Calculated properties

compound & symmetry & case & functional & result \\
\hline
InScAuAgO4 & R3m & - & HSE06 hybrid DFT & calculated minimum direct band gap 2.80 eV; calculated Eg^SOC 1.06 eV \\
Sc2CoSbI2 & P3m1 & neutral missing iodine atom, I-rich limit & r²SCAN+rVV10 & E_form 3.26 eV \\
BiLiS2 & I41/amd & - & HSE06 hybrid DFT & calculated minimum direct band gap 1.19 eV \\
Al2Be2Ba2O7 & P312 & - & HSE06 hybrid DFT & calculated bandgap energy 5.53 eV \\
Pt3Fe2V4 & I4/mmm & - & r2SCAN meta-GGA & heat of formation -0.38 eV atom⁻¹ \\
Ti8In3O17 & C2/m & - & r2SCAN meta-GGA & heat of formation -2.88 eV atom⁻¹ \\
Li3InSiTeSe4 & P21 & - & r2SCAN meta-GGA & atomic volume 25.8 Å³ per atom \\
RuSr2O5 & Pnma & - & r2SCAN meta-GGA & net magnetization 0.00 Bohr magnetons per atom \\